Simulation summary

V3ReFeSb [Amm2] by r²SCAN → net magnetization 0.09 Bohr magnetons per atom
ordered Cs0.5Li0.5GaTeS [P-1] by r2SCAN+rVV10 → net magnetization 0.00 Bohr magnetons per atom
Ca2Fe2O5 [Pbam] by r2SCAN+U → net magnetization 0.00 Bohr magnetons per atom
Lu2MgZrS6 [C2/m] by r²SCAN → net magnetization 0.00 Bohr magnetons per atom
MoHg7P13 [P-3] by r²SCAN (remark: the magnetic order is undecided) → net magnetization 0.14 Bohr magnetons per atom
KAgF2 [R-3m] by r²SCAN → net magnetization 0.00 Bohr magnetons per atom
Ba2CuRuO6 [P4/mmm] by r²SCAN → net magnetization 0.00 Bohr magnetons per atom
ZnIn2S4 [P4_122] by r2SCAN+rVV10 → net magnetization 0.00 Bohr magnetons per atom
LaMoSbO6 [P2_1/m] by r²SCAN → net magnetization 0.00 Bohr magnetons per atom
Mn2FeNiB4 [P-1] by r²SCAN → net magnetization 0.00 Bohr magnetons per atom
Nb2Cr3Si [P6_3/mmc] by r²SCAN → net magnetization 0.00 Bohr magnetons per atom
Ge5O(AsO4)6 [R-3] by r²SCAN → net magnetization 0.00 Bohr magnetons per atom
ThHfN2Te [I-4m2] by r²SCAN → net magnetization 0.00 Bohr magnetons per atom
Ti4Nb2CdB10S2 [P-6m2] by r²SCAN → net magnetization 0.00 Bohr magnetons per atom
CaPt3Al2 [P6/mmm] by r²SCAN → net magnetization 0.00 Bohr magnetons per atom
Mg3HfTi5O3N6 [C2/m] by r²SCAN → net magnetization 0.00 Bohr magnetons per atom
Ba6Mn5V2O3(PO4)(P2O7)5 [P1] by r2SCAN+U (remark: the magnetic order is undecided) → net magnetization 0.12 Bohr magnetons per atom
SrCaN [F-43m] by vdW-DF-cx → net magnetization 0.00 Bohr magnetons per atom
Ra6AgS5 [P2_1/m] by r2SCAN+rVV10 → net magnetization 0.00 Bohr magnetons per atom
BaCu3GeO [I4/mmm] by r2SCAN+rVV10 → net magnetization 0.00 Bohr magnetons per atom
Zn3N2 [C2/m] by r²SCAN → net magnetization 0.00 Bohr magnetons per atom
Lu3HfV4O12 [P2_1/m] by r²SCAN (remark: the magnetic order is undecided) → net magnetization 0.00 Bohr magnetons per atom
ScWC2 [P6_3/mmc] by r²SCAN → net magnetization 0.00 Bohr magnetons per atom
Tm12SbTe20 [P2/m] by r2SCAN+rVV10 (remark: 4f moments left out) → net magnetization 0.00 Bohr magnetons per atom
BaY2PdO5 [P4/mbm] by r2SCAN+rVV10 → net magnetization 0.00 Bohr magnetons per atom
KCu3Zr2O6 [C2/m] by HSEsol → net magnetization 0.00 Bohr magnetons per atom
Ca6NiAu5 [P4/mmm] by r²SCAN → net magnetization 0.00 Bohr magnetons per atom
LaBi5S8 [Pm] by r2SCAN+rVV10 → net magnetization 0.00 Bohr magnetons per atom
YScCoRuGa2 [Pmc2_1] by r²SCAN → net magnetization 0.00 Bohr magnetons per atom
AgGaTe2 [P-4m2] by r²SCAN → net magnetization 0.00 Bohr magnetons per atom
Hf2ZrCN2 [Immm] by r²SCAN → net magnetization 0.00 Bohr magnetons per atom
Ni2SnSb [P-6m2] by r²SCAN → net magnetization 0.00 Bohr magnetons per atom